First-principles data

| compound | system | method | remark | result |
|---|---|---|---|---|
| near-interface O vacancy at SiO₂ on fully relaxed Si₀.₇₅Ge₀.₂₅(001) | 3.1 Å into the amorphous SiO2 from interface 1, at a site bonded to 2 Si | DFT (r2SCAN) | one site in one model; one charge is only metastable; the same calculation in HSE06 missed its lab check | transition level above valence band of Si0.75Ge0.25 (+1/0) -2.61 eV |
| Si vacancy with added 2 H near the interface of pseudomorphic Si0.75Ge0.25 on Si(001) | 3.4 Å into the Si from interface 1 | HISS | one site in one model; the same calculation in HSE06 missed its lab check | transition level above valence band of Si0.75Ge0.25 (+1/0) 0.00 eV; transition level above valence band of Si0.75Ge0.25 (0/-1) 0.78 eV |
| interstitial H near the interface of HfO2/SiO2 on Si0.75Ge0.25(001) strained to Si | 0.6 Å into the Si0.75Ge0.25 from interface 1, the upper (001) face of Si0.75Ge0.25 against SiO2, bonded to 2 Si at charge +1, bonded to 1 Si at charge -1 | DFT (r2SCAN) | one site in one model; a metastable level in HSE06; its rebonding leaves an atom further out short of a bond; the same calculation in HSE06 missed its lab check | transition level above valence band of Si0.75Ge0.25 (0/-1) 0.07 eV |